PBEsol run on TiNbAlC in P-3m1, substitutional W impurity at the Ti site (WTi), 1 of 8 replaced (remark: doubtful) finished: ΔE_sub = 0.69 eV
PBEsol run on Sc5InN6 in C2/m finished: S-wave velocity of the polycrystalline material = 5.337 km s⁻¹, θ_D^el = 779.9 K